DFT results

| formula | space group | system | method | remark | result |
|---|---|---|---|---|---|
| wurtzite AlN | P6<sub>3</sub>mc, no. 186 | N–Ga complex (N<sub>i</sub>–Ga<sub>Al</sub>), charge +2, spin 1/2, about C1 symmetry, nucleus: N with 4 Al at 1.85 to 1.91 Å, 2.85 Å from the atom with the most spin | DFT-HSE06 | - | isotropic hyperfine parameter A<sub>iso</sub> of ¹⁴N 4.31 MHz; dipolar hyperfine coupling T of ¹⁴N (A∥ = A<sub>iso</sub> + 2T) 1.45 MHz; e²Qq/h (¹⁴N) 0.32 MHz; η<sub>EFG</sub> 0.38; ∫(ρ↑ − ρ↓) dV over the atom's Voronoi cell 0.024 electrons; N<sub>s</sub>↑ − N<sub>s</sub>↓ in the atom's PAW sphere 0.002 electrons |
| the transition state of the gas-phase ligand exchange NbI5 + Al(C2H5)3 → Nb(C2H5)I4 + Al(C2H5)2I | - | singlet path, step 1 of 2 | ωB97X-D3(BJ) | - | interatomic distance R(Nb-I) for the bond cleaved during the reaction 2.66 Å; Mayer bond order (MBO) of the Nb–I bond cleaved during the reaction 1.17; interatomic distance R(Al-C) for the bond cleaved during the reaction 1.98 Å; Mayer bond order (MBO) of the Al–C bond cleaved during the reaction 1.00; Nb-C internuclear distance for the bond formed in going from reactants to products 3.63 Å; MBO of the Nb–C bond that forms in the reaction 0.05 |
| bare Mo(110) | - | C atom (bonded to H and 2 C, and to Mo of the surface; C-C 1.44 to 1.47 Å, C-surface Mo 2.17 Å; one of 3 alike) of intact adsorbed NiCp2, coverage 0.89 per nm² | r2SCAN on r2SCAN+rVV10 geometries | partly dissociated, with a bond stretched by over 18%; at best metastable, as a reacted form is lower | Bader atomic charge q(C) in the electronic ground state -0.22 e; net Bader charge of the core-ionized carbon atom, core-hole charge included -1.26 e; adsorbate Bader electron gain in the core-hole state (overstates charge transfer) 0.86; peak-to-peak variation of the initial-state carbon 1s shift among like atoms 0.15 eV |
| clean m-HfO<sub>2</sub>(-111) | - | Cl atom (in Cl3Zr; bonded to Zr, and to Hf of the surface; one of 2 alike) of the adsorbed product of the step ZrCl4 → ZrCl3* + Cl*, coverage 0.76 × 10¹⁴ cm⁻² | r2SCAN on r2SCAN+rVV10 geometries | the product may have lower forms | Bader atomic charge q(Cl) in the electronic ground state -0.66 e; net Bader charge of the core-ionized chlorine atom, core-hole charge included 0.03 e; adsorbate Bader electron gain in the core-hole state (overstates charge transfer) 0.21 |
| amorphous Ga<sub>2</sub>O<sub>3</sub> (a-Ga<sub>2</sub>O<sub>3</sub>) | - | O atom (bonded to 3 Ga; 3.93 Å from the defect) at interstitial H (charge +1; as a hydroxyl; nearest metals Ga at 2.4 Å, Ga at 2.4 Å, Ga at 2.6 Å, Ga at 2.7 Å and Ga at 3.4 Å) | DFT-r2SCAN | not checked against measurements; a learned potential made the glass; without the cell's charged background, about 0.2 eV higher per unit of positive charge; with the core hole its sign may differ | ΔE<sub>B</sub>(O 1s, initial state) with respect to the pristine-film O average -0.60 eV; defect-induced initial-state shift in the O 1s binding energy of the same atom 0.17 eV |
| hydroxylated α-cristobalite SiO<sub>2</sub>(101) with 4.9 single silanols per nm² | - | etch step (*O)3SiF + HF(g) + NH3(g) → (*O)2SiF2 + *OH + NH3(g) (HF breaking the Si-O back bond, with NH3 as the proton's relay), 1.63 nm² surface cell | r2SCAN+rVV10 | - | ZPE(TS) − ZPE(adsorbed state) -0.03 eV; ZPE correction to E<sub>TS</sub> (referenced to separated reactants) 0.17 eV; difference in zero-point vibrational energy between the separated products and the separated reactants 0.10 eV |
| SiH2Cl adsorbed on Si-terminated MnP-type RhSi(011) (axes b < a < c) precovered with 4.4 PF3 per nm² | - | surface cell area 1.58 nm² | RPBE//rev-vdW-DF2 | the same calculation in rev-vdW-DF2 missed its lab check on clean surfaces; an adsorbed state may be short-lived | shift in adsorption energy vs. the clean surface (positive if weaker) 1.45 eV |
| (110) surface of GaAs capped with one OH on each top-layer Ga and one H on each top-layer As | - | etch step *Ga + *AsH2 + HBr(g) → *Ga-Br + AsH3(g) (HBr turning AsH2 into AsH3; once the site has reacted with 1 HBr), 1.35 nm² surface cell | r2SCAN+rVV10 | not checked against measurements; other bonds change too; the surface is metastable, as it has a lower form | ΔE<sub>rxn</sub> (separated reactants → separated products, most favourable site found) -0.42 eV |